| crystal | system | functional | remark | result |
|---|---|---|---|---|
| α-beryllium oxide | interstitial hydrogen atom, μ_tot(q = +1) = 0 μB, μ_tot(q = 0) = 1 μB, q = 0 in a metastable atomic configuration | HISS | one charge is never the lowest (negative U); such values missed their lab check | relaxation energy (charge +1, from the geometry of charge 0) 3.82 eV; Huang Rhys factor (charge +1, from the geometry of charge 0) 36; effective phonon energy (charge +1, along the +1/0 configuration coordinate) 104 meV; relaxation energy (charge 0, from the geometry of charge +1) 3.13 eV; Huang Rhys factor (charge 0, from the geometry of charge +1) 35; effective phonon energy (charge 0, along the +1/0 configuration coordinate) 85 meV |
| m-zirconia | strontium atom occupying a zirconium lattice site, N↑ − N↓ equivalent to 1 μB at q = +1 and 0 μB at q = 0 | HSE06 hybrid DFT | the same atoms are lower as another defect; from an extrapolated curve; such values missed their lab check | relaxation energy (charge +1, from the geometry of charge 0) 1.25 eV; Huang Rhys factor (charge +1, from the geometry of charge 0) 38 |